First-principles data

PBE0 gives Cd₆SSe₅ in Cm, monoclinic a calculated lowest direct bandgap of 2.187 eV.
PBEsol predicts that zinc-blende GaN in F-43m (+1% biaxial strain in the (110) plane) has a calculated lowest direct bandgap of 1.567 eV. When unstrained GaN (zincblende, F-43m) is measured, the band gap is 3.3 eV (0 K).